First-principles data

formula & space group & functional & colour CIELAB (L*) & colour CIELAB (a*) & colour CIELAB (b*) & colour CIELAB (C*) \\
\hline
BaPd2Ge2 & P4/nmm & r²SCAN & 83 & -6 & 21 & 22 \\
VMnRuRh & F$\bar{4}$3m & r²SCAN & 84 & 1 & 0.00 & 1 \\
Zr$_5$RuCu$_4$ & P4/mmm & r²SCAN & 76 & -1 & 8 & 8 \\
LaCuGa$_6$ & P4/mmm & r²SCAN & 81 & -1 & -2 & 2 \\
BaSr2As6 & Cmmm & r2SCAN+rVV10 & 67 & 1 & 0.00 & 1 \\
CaLa$_2$PdPt$_2$Sn$_3$ & Amm2 & r²SCAN & 76 & 2 & 4 & 4 \\
NiCoTe$_4$ & P2/m & r2SCAN+rVV10 & 81 & 1 & 5 & 5 \\
Ba$_2$AuAt & R$\bar{3}$m & r2SCAN+rVV10 & 59 & -6 & 34 & 35 \\